| crystal | theory | remark | result |
|---|---|---|---|
| bond scission of adsorbed CHC(C)O that gives CC(C)O* and H* on molybdenum (321) | harmonic transition-state theory on r²SCAN+rVV10//rev-vdW-DF2 | the same calculation in rev-vdW-DF2 missed its lab check on barriers | log10 of the forward rate constant in s⁻¹ (200 °C) 4.4; log10 of the forward rate constant in s⁻¹ (300 °C) 6.0; log10 of the forward rate constant in s⁻¹ (400 °C) 7.1; log10 of the backward rate constant in s⁻¹ (300 °C, per site at unit coverages) 4.2 |
| bond scission of adsorbed H₂O that gives OH* and H* on ruthenium (101̄1) | harmonic transition-state theory on rev-vdW-DF2 | this method missed its lab check on barriers | log10 of the forward rate constant in s⁻¹ (200 °C) 7.2; log10 of the forward rate constant in s⁻¹ (300 °C) 8.0; log10 of the forward rate constant in s⁻¹ (400 °C) 8.6; log10 of the backward rate constant in s⁻¹ (300 °C, per site at unit coverages) 1.2; log10 of the reaction probability per collision from the gas (300 °C) -1.6 |